Simulation summary

crystal, case, method, remark, "integrated IR absorption intensity per cell, polarised along the surface normal [km/mol]"
H-terminated Ge(110) (apart from the reaction site), "band of the bend of GeH bonded to three Ge (4 modes per cell) at the reacting site after the step SiH3CH3(g) → SiH2CH3* + H* (at two bonded surface atoms (bare Ge and bare Ge)), in-plane cell area of 1.4 nm²", DFT-PBEsol, not checked against measurements; the product may have lower forms, 2.7
(2×1) reconstruction of clean Si(001), "band of the symmetric C-H stretch of CH3 bonded to Si (one mode per cell) at the reacting site after the step SiH3CH3(g) → SiH2CH3* + H* (at neighbouring atoms of two dimers in one row (bare Si and bare Ge)), in-plane cell area of 2.4 nm²", r2SCAN+rVV10, "not checked against measurements; this method's intensities are noisy on Si and Ge, and weak ones by twofold or more; the product may have lower forms", 2.6
(101)-oriented alpha-cristobalite SiO2 with 4.9 surface NH2 sites per nm², "band of the antisymmetric Hf-Cl stretch of Cl bonded to Hf (one mode per cell) at the reacting site after the step N-H* + HfCl4 → N-HfCl3* + HCl, in-plane cell area of 1.6 nm²", r2SCAN+rVV10, "not checked against measurements; one of several forms of this termination; the product may have lower forms; less sure, as it couples to atoms that were held", 20
hydroxylated α-Al2O3(0001) surface with 15.3 bridging OH groups per nm², "band of the symmetric C-H stretch of CH3 bonded to Si (3 modes per cell) at the reacting site after the step O-H* + SiMe3(NMe2) → O-SiMe3* + HNMe2, in-plane cell area of 1.4 nm²", DFT-PBEsol, not checked against measurements; the product may have lower forms, 9.9
H/diamond(111) (one H on each outermost C), "band of the antisymmetric Si-C stretch of CH3 bonded to Si (mixed with the rock of CH3 bonded to Si; 2 modes per cell) at the reacting site after the step C-H* + SiMe3(NMe2) → C-SiMe3* + HNMe2, in-plane cell area of 0.9 nm²", r2SCAN+rVV10, not checked against measurements; the product may have lower forms, 0.0
amorphous HfO2 with 6.7 F per nm², "band of the antisymmetric Hf-O stretch of O bonded to three Hf (mixed with the Hf-F stretch of F bonded to Hf; skeletal bend at Hf bonded to F and five O; one mode per cell), 1.2 nm² cell", r2SCAN+rVV10, "not checked against measurements; one small patch, and a learned potential made the glass", 3.9
β-Si3N4(0001) with 6.0 NH2/nm² and 6.0 NH/nm², "band of the N-H stretch of hydrogen-bonded NH2 bonded to two Si (the higher in wavenumber of 2 such; one mode per cell) at the reacting site after the step N-H* + MoF6 → N-MoF5* + HF, in-plane cell area of 1.5 nm²", rev-vdW-DF2, not checked against measurements; the product may have lower forms, 140
"zinc-blende ZnS(110) with 1 ML of H2S (one per surface Zn), one-third dissociated into SH and H", "band of the rock of SH2 bonded to Zn (mixed with the bend of SH bonded to Zn; the lower in wavenumber of 2 such; 3 modes per cell), in-plane cell area of 1.2 nm²", r2SCAN+rVV10, not checked against measurements, 0.9
H-covered In0.5Ga0.5P(001)-2×2, "band of the symmetric P-H stretch of PH2 bonded to P (one mode per cell) at the reacting site after the step PH3(g) + H* → PH2* + H2(g) (at a surface P atom; with one H on each dimer), in-plane cell area of 1.3 nm²", r2SCAN+rVV10, not checked against measurements; the product may have lower forms, 6.7
OH-terminated monoclinic ZrO2(-111) (4.5 bridging OH nm⁻²), "band of the O-H stretch of weakly hydrogen-bonded OH bonded to two Zr (one mode per cell) at the reacting site after the step O-H* + HfCl4 → O-HfCl3* + HCl, in-plane cell area of 1.3 nm²", rev-vdW-DF2, not checked against measurements; the product may have lower forms, 46
otherwise clean GaN(10-10), "band of the bend of GaH bonded to three N (mixed with the skeletal bend at NH bonded to three Ga; one mode per cell) at the reacting site before the step H* + H* → H2(g) (at two bonded surface atoms (Ga-H and N-H)), in-plane cell area of 1.3 nm²", DFT-PBEsol, not checked against measurements, 5.2